(100) Ni2 Pt1 Ru1 surface [I-4m2], 7.3 Å thick by MVS -> work function φ 5.09 eV
In1 Sn4 Sr1 [Immm] by PET-OMAD-S (machine-learned potential) -> softest optical mode frequency at q = 0 (negative if unstable) 48.48 cm⁻¹